{"compound": "a-InGaZnO4 at a low density of 4.75 g/cm³", "system": "O atom (bonded to 1 In, 1 Ga and 1 Zn; 2.98 Å from the defect) at an O vacancy (charge 0; the missing O was bonded to 2 In and 1 Ga; nearest metals In at 1.5 Å, Ga at 1.9 Å, Zn at 3.0 Å, In at 3.1 Å and Ga at 3.4 Å)", "method": "HSE06 on r2SCAN geometries", "remark": "such values missed their lab check; a learned potential made the glass; includes a lasting rearrangement of the glass", "NQCC C_Q for ¹⁷O [MHz]": 5.24}